Simulation summary

Task: estimate the DFT (PBEsol) result for monoclinic AgIn (C2/m, No. 12).
Answer: lattice constant a 5.078 Å, lattice constant b 3.493 Å, lattice constant c 4.850 Å, density 9.157 g/cm³, mean distance to the nearest neighbour 2.845 Å and β of the conventional cell 110.1 °